{"formula": "SiC", "sg": "F-43m", "case": "in tension along [211], other stresses relaxed", "xc": "DFT (r2SCAN)", "Si-C bond length (most elongated bond of this type) under a tensile strain of 0% [angstrom]": 1.886, "Si-C bond length (most elongated bond of this type) under a tensile strain of 1% [angstrom]": 1.897, "Si-C bond length (most elongated bond of this type) under a tensile strain of 2.5% [angstrom]": 1.915, "Si-C bond length (most elongated bond of this type) under a tensile strain of 5% [angstrom]": 1.948, "Si-C bond length (most elongated bond of this type) under a tensile strain of 7.5% [angstrom]": 1.986, "Si-C bond length (most elongated bond of this type) under a tensile strain of 10% [angstrom]": 2.031}